DFT results

PET-OMat-S+D3(BJ) (machine-learned potential) run on stishovite (silicon(IV) oxide) (space group No. 136), arsenic atom occupying a silicon lattice site (AsSi), 1 in 8 finished: substitution energy E_sub = 6.8 eV
DFT (r2SCAN) run on tetragonal SrAcO₂I (space group No. 107), sulfur atom occupying an iodine lattice site (SI), 1 in 5 finished: substitution energy E_sub = 2.5 eV
PET-OMat-S (machine-learned potential) run on A15 Cr₃Ge, gallium atom occupying a chromium lattice site (GaCr), 1 in 24 finished: substitution energy E_sub = 1.5 eV
r2SCAN+rVV10 run on monoclinic tricalcium divanadate (space group No. 12), iridium atom occupying a calcium lattice site (Ir_{Ca}) (site 1 of 2), 1 in 12 (remark: doubtful: it includes the strain energy of another functional's geometry) finished: substitution energy E_sub = 8.9 eV
hybrid DFT (HSE06) run on D011 nickel trialuminide, platinum atom occupying a nickel lattice site (PtNi), 1 in 8 finished: substitution energy E_sub = -1.2 eV
hybrid DFT (HSE06) run on K7NbAs4 (space group Pmn21), Ca substituting for K (3-fold site), 1 in 14 finished: substitution energy E_sub = -0.2 eV
r2SCAN+D3(BJ) run on Ga4SeS3 (space group P-6m2), Si substituting for Ga (site 3 of 4), 1 in 32 finished: substitution energy E_sub = 2.0 eV
DFT-LDA run on tetragonal Mg₂ZnO₃ (space group No. 131), cadmium atom occupying a zinc lattice site (CdZn), 1 in 8 (remark: doubtful: it includes the strain energy of another functional's geometry) finished: substitution energy E_sub = 1.2 eV
SevenNet-l3i5 (machine-learned potential) run on Bi3SbTe6 (space group P21/m), Zr substituting for Bi (site 2 of 3), 1 in 12 finished: substitution energy E_sub = -1.5 eV
DFT (r2SCAN) run on tetragonal CrHfCN (space group No. 123), fluorine atom occupying a carbon lattice site (FC), 1 in 8 (remark: doubtful: it includes the strain energy of another functional's geometry) finished: substitution energy E_sub = -2.7 eV
DFT (PBEsol) run on hcp Ag (space group P63/mmc), Mo substituting for Ag, 1 in 36 finished: substitution energy E_sub = 2.7 eV
PET-OMat-S (machine-learned potential) run on tetragonal MoPd₆Zn (space group No. 123), tungsten atom occupying a molybdenum lattice site (WMo), 1 in 4 finished: substitution energy E_sub = -0.1 eV
DFT (r2SCAN) run on LaNi4Cu (space group F-43m), Ag substituting for Cu, 1 in 4 finished: substitution energy E_sub = -0.2 eV
optPBE-vdW run on Cd3HgSe4 (space group Pmn21), S substituting for Se (site 1 of 3), 1 in 16 (remark: doubtful: it includes the strain energy of another functional's geometry) finished: substitution energy E_sub = -0.2 eV
vdW-DF3-opt2 run on hexagonal Mo₃GaSe₃ (space group No. 176), zinc atom occupying a gallium lattice site (ZnGa), 1 in 4 (remark: doubtful: it includes the strain energy of another functional's geometry) finished: substitution energy E_sub = 0.5 eV
DFT (r2SCAN) run on ZrIrSn (space group P-62c), Mn substituting for Ir (10-fold site), 1 in 12 (remark: doubtful) finished: substitution energy E_sub = 2.6 eV